First-principles data

formula & space group & expt. & theory & remark & bulk modulus B [GPa] \\
\hline
V₂NbTa₂C₅ & I4/mmm, tetragonal & - & GGA-PBEsol & - & 324 \\
Cu₃Si₂ & R-3m, rhombohedral & - & GGA-PBEsol & - & 144 \\
LiAgAl2Se4 & I-4 & - & vdW-DF-cx & - & 47 \\
Fe₂Pt₆Ni & Fmmm, orthorhombic & - & MACE-MPA-0 (machine-learned potential) & - & 232 \\
AgHg₂InS₄ & Cm, monoclinic & - & PET-MAD-S 1.6+D3(BJ) (machine-learned potential) & - & 52 \\
Sc₃RuGa₂Al₃ & P-62m, hexagonal & - & r²SCAN & - & 106 \\
YScIn2N4 & P21/m & - & GGA-PBEsol & - & 181 \\
Lu₃TeSe₂H₃ & R32, rhombohedral & - & PET-OMAD-S (machine-learned potential) & - & 82 \\
Si3Ge2Sn & Cm & - & PET-OMat-S (machine-learned potential) & - & 65 \\
ZrSnPtS6 & Cm & - & rVV10 & - & 39 \\
RuBiSb & P2₁/c, monoclinic & - & MACE-MPA-0 (machine-learned potential) & - & 93 \\
La₂RhCo₃As₄ & P-4m2, tetragonal & - & PET-OMat-S (machine-learned potential) & - & 120 \\
Hf₃RhCu₂ & P4/mmm, tetragonal & - & GGA-PBEsol & - & 156 \\
Sc₃CoIn & P6₃/mmc, hexagonal & - & GGA-PBEsol & - & 71 \\
Sn2GeTe3Se & Cm & - & LDA & - & 39 \\
SrCa₂Zn₂Ga₂ & R-3m, rhombohedral & - & GGA-PBEsol & - & 35 \\
Al₆AsSb₅ & C2, monoclinic & - & PET-MAD-S 1.6 (machine-learned potential) & - & 53 \\
MnFe₅Ni₄ & Pmmm, orthorhombic & - & GGA-PBEsol & doubtful & 206 \\
Ca₂Nb₄Ir₃Pt & Amm2, orthorhombic & - & r²SCAN & - & 150 \\
Hf₆FeNi & I4/mmm, tetragonal & - & PET-OMat-S (machine-learned potential) & - & 117 \\
LaRhGa₄Ge₂ & P4/mmm, tetragonal & - & PET-OMat-S (machine-learned potential) & - & 78 \\
V5Ge & Cmmm & - & MACE-MPA-0 (machine-learned potential) & - & 167 \\
NiPS & P2₁/c, monoclinic & - & MACE-MPA-0 (machine-learned potential) & - & 103 \\
cubic barium metastannate & Pm-3m, cubic & bulk modulus 146 GPa (cubic, ceramic) & CHGNet 0.3.0 (machine-learned potential) & - & 119 \\